formula & space group & case & theory & remark & result \\
\hline
α-cristobalite SiO2(101) with 4.9 single silanols per nm² & - & band of the O-H stretch of hydrogen-bonded OH bonded to Si (one mode per cell) at the reacting site after the step O-SiMe3* + WF6 → O-WF5* + SiMe3F (earlier: SiMe3(NMe2) binds at O-H and loses NMe2 as HNMe2), 1.6 nm² cell & PBEsol & the product may have lower forms & mean length of the stretching bonds 0.978 Å \\
one S atom on free-standing graphene with a six-atom hole (one ring) whose 6 rim atoms each carry one H & - & where it lands & r2SCAN+rVV10 & - & harmonic wavenumber of the guest with the sheet held still (highest mode) 402 cm-1; harmonic wavenumber of the guest with the sheet held still (2nd highest mode) 221 cm-1; harmonic wavenumber of the guest with the sheet held still (3rd highest mode) 190 cm-1 \\
the aqueous cleavage of the Sn-O bond of Sn(OH)-OSnOH (a cluster model of SnO) by H3PO4 & - & 3 further explicit waters, etchant at 1 mol/L, a path on which the metal first binds the new group & ωB97M-V/C-PCM//B3LYP-D4 & this method missed its lab check; rough, as its top isn't a saddle; the metal has fewer neighbors than in many solids, so may react far more easily than its film; the metal may hold too few waters; ωB97M-V's barriers on metals are below measured ones; forms with a further bridge, which can be much lower, were left out & Gibbs energy barrier at 25 °C (largest rise from the reactants or any minimum reached first) 29.6 kJ/mol; log10 of the Eyring rate per bond in s⁻¹ (25 °C, 1 mol/L of etchant) 7.6 \\
h-BN & P63/mmc & N on B's site, at the measured lattice, charge -1, spin 1/2, about Cs symmetry, nucleus: B with 3 N at 1.44 to 1.46 Å, 4.45 Å from the atom with the most spin, mean of 2 alike & HSE06 & a lower, rearranged state exists; in a test radical the isotropic part was over 25% off the all-electron value & principal ¹¹B hyperfine value (smallest in size) 1.25 MHz; principal ¹¹B hyperfine value (middle in size) 1.28 MHz; principal ¹¹B hyperfine value (largest in size) 2.41 MHz; core-polarization part of the isotropic ¹¹B hyperfine coupling -0.13 MHz \\